Simulation summary

Compound, Symmetry, Case, Functional, Result
clinoenstatite-type magnesium metagermanate, -, gap: G0W0, "the Bethe-Salpeter equation (on r2SCAN's bands, from G0W0's gap)", calculated photon energy of the first bright exciton (counted from G0W0's gap) 5.42 eV
TaFe₂, "I4/mmm, no. 139", -, r2SCAN, density 11.91 g/cm³; energy above competing phases 42 meV/atom; cohesive energy 5.80 eV/atom; states at Fermi level 0.45 per eV per atom
Ra₂LuPaO₆, "Fm3̄m, no. 225", -, r2SCAN, density 9.33 g/cm³; energy above competing phases -94 meV/atom; cohesive energy 6.65 eV/atom
MgNiZnAl, F-43m, -, r2SCAN, volume 13.9 Å³/atom
K2NiF4-type Sr₂VO₄, -, -, r2SCAN+U, formation energy -3.01 eV/atom
LiCaSb, "P6₃mc, no. 186", -, r2SCAN, magnetic moment 0.00 μB/atom
Cs₂Te₃, "Immm, no. 71", -, r2SCAN+rVV10, magnetic moment 0.00 μB/atom
Nb₉Pd, "Cmmm, no. 65", -, "r2SCAN+rVV10, from the Fermi surface", mean plasma frequency 6.32 eV